Calculated properties

- monoclinic Zn2CdO3 (Cc): HSE06 with spin-orbit coupling where it matters, over all directions electron effective mass 0.22 m_0
- NaInGeSe4 (I-4): r²SCAN+rVV10, without spin-orbit coupling, over all directions electron effective mass 0.29 m_0
- monoclinic V3LaO9 (P2_1/m): HSE06 with spin-orbit coupling where it matters, over all directions electron effective mass 2.90 m_0
- hexagonal InGaO3 (P63/mmc): r²SCAN+rVV10, without spin-orbit coupling, over all directions electron effective mass 0.23 m_0
- orthorhombic BeAg2SiO4 (Pca2_1): r2SCAN electron effective mass 0.46 m_0
- tetragonal ZnCdHg2S4 (I-4), carriers: both: HSE06 with spin-orbit coupling where it matters, over all directions electron effective mass 0.14 m_0
- brownmillerite In2Sr2O5: HSE06 with spin-orbit coupling where it matters, over all directions electron effective mass 0.33 m_0
- monoclinic bismuth tungstate (C2/m): r²SCAN+rVV10 electron effective mass 2.09 m_0
- monoclinic lead cobalt tungstate (C2/m): r²SCAN+rVV10 electron effective mass 1.38 m_0
- orthorhombic lanthanum gallate: HSE06 with spin-orbit coupling where it matters, over all directions electron effective mass 0.47 m_0
- γ-lithium beryllium silicate: r²SCAN+rVV10 electron effective mass 0.58 m_0
- 4H-silicon carbide: HSE06 with spin-orbit coupling where it matters, over all directions electron effective mass 0.36 m_0 [observed: electron mass = 0.36 m_e (4H, conductivity)]
- cubic Mg2BiO4 (Fd-3m): HSE06 with spin-orbit coupling where it matters, over all directions (remark: without spin-orbit coupling) electron effective mass 0.67 m_0
- Pb3(BO3)2 (C2/m): r²SCAN, over all directions electron effective mass 0.62 m_0
- rhombohedral Ga2HgS2 (R-3m): r²SCAN, over all directions electron effective mass 0.30 m_0
- monoclinic CuYTe2 (P2/m): r²SCAN+rVV10 electron effective mass 0.31 m_0
- orthorhombic TlNaS3 (Cmc2_1): r²SCAN+rVV10, without spin-orbit coupling, over all directions electron effective mass 0.65 m_0
- orthorhombic scandium vanadate (Cmcm): HSE06 with spin-orbit coupling where it matters, over all directions electron effective mass 1.11 m_0
- anglesite (lead sulfate): HSE06 with spin-orbit coupling where it matters, over all directions electron effective mass 1.24 m_0
- LN-type zinc metastannate: HSE06 with spin-orbit coupling where it matters, over all directions electron effective mass 0.24 m_0
- triclinic BiTbCaSrO6 (P-1): r²SCAN+rVV10 electron effective mass 0.66 m_0
- NaZnAs (P4/nmm): r²SCAN+rVV10, without spin-orbit coupling, over all directions electron effective mass 0.25 m_0
- Nb2F5 (Im-3m): r²SCAN+rVV10, without spin-orbit coupling, over all directions (remark: or more) electron effective mass 50.00 m_0
- tetragonal AlHg2CuS4 (I-4): r²SCAN, without spin-orbit coupling, over all directions electron effective mass 0.13 m_0
- monoclinic lanthanum tantalate (P2_1/c): HSE06 with spin-orbit coupling where it matters, over all directions electron effective mass 1.25 m_0
- rhombohedral Cr2PbTl2O8 (R-3m): r²SCAN+rVV10 electron effective mass 1.81 m_0
- orthorhombic CrNiPr2Sr2O8 (Amm2): r²SCAN+rVV10 electron effective mass 4.40 m_0
- monoclinic TaSb3O7 (P2_1): HSE06 with spin-orbit coupling where it matters, over all directions electron effective mass 0.77 m_0
- tetragonal GaCd2CuTe4 (I-4), carriers: electrons: HSE06 with spin-orbit coupling where it matters, over all directions electron effective mass 0.10 m_0
- HoMnO4 (I41/amd): r²SCAN+rVV10 electron effective mass 3.48 m_0
- orthorhombic Ga6Ba4O13 (Iba2): HSE06 with spin-orbit coupling where it matters, over all directions electron effective mass 0.40 m_0
- orthorhombic lanthanum titanium oxynitride (I2_12_12_1): HSE06 with spin-orbit coupling where it matters, over all directions electron effective mass 0.75 m_0